bond-switching model of amorphous SiO2 at normal density, reaction Si-O + HF → Si-F + H-O of one molecule with one Si-O bond, one site chosen for a low-lying TS, d(Si–O) = 1.64 Å, ∠Si–O–Si = 129°, 4 O on the attacked Si, 2 Si on the leaving O by r²SCAN+rVV10 (remark: barely checked against measurements; the glass is a bond-switching model; probably about 0.2 eV too low, to judge by coupled cluster on molecules; the highest of 2 saddles) -> ETS (vs. free gas + empty glass) 0.31 eV, ΔE‡ relative to the molecule's lowest minimum beside the bond 0.91 eV